Computed values

HSE06 predicts that the Ti-Mg pair (Ti_Hf–Mg_Hf) in HfZrO₄ (HZO) [Pc, #7] (polar orthorhombic phase, Hf and Zr in alternate (001) planes, charge -1, spin 1/2, about C1 symmetry, nucleus: Ti with 7 O at 1.78 to 2.57 Å, part of the defect, 3.8 Å from the atom with the most spin) (remark: transition-metal guests' couplings missed their lab check; this charge is never the stable one) has an isotropic hyperfine parameter a for ⁴⁷Ti of 0.18 MHz and a ⁴⁷Ti anisotropic hyperfine coupling b (A∥ = a + 2b) of -0.07 MHz.
r2SCAN on HSE06 geometries gives Tc on Ti's site in tetragonal SrTiO3 [I4/mcm] (charge -1, spin 1, about C2h symmetry, nucleus: Ti with 6 O at 1.92 to 1.99 Å, 3.9 Å from the atom with the most spin, mean of 2 alike) (remark: hardly checked against measurements for such a metal; some of the distortion may be the host's own; in a test radical the isotropic part was over 25% off the all-electron value) an isotropic hyperfine parameter a for ⁴⁷Ti of 1.00 MHz and a ⁴⁷Ti anisotropic hyperfine coupling b (A∥ = a + 2b) of -0.22 MHz.
PBEsol on HSE06 geometries predicts that the Y-N pair (Y_Ti–N_O) in anatase titanium dioxide [I4₁/amd, #141] (charge -1, spin 1/2, about C2v symmetry, nucleus: Ti with 5 O at 1.92 to 1.99 Å and 1 N at 1.97 Å, 1.97 Å from the atom with the most spin, mean of 2 alike) (remark: this charge is never the stable one) has an isotropic hyperfine parameter a for ⁴⁷Ti of 3.86 MHz, a ⁴⁷Ti anisotropic hyperfine coupling b (A∥ = a + 2b) of -0.31 MHz, a nuclear quadrupole coupling constant C_Q of ⁴⁷Ti of -8.91 MHz and an atomic spin population (Voronoi partitioning) of -0.019 electrons.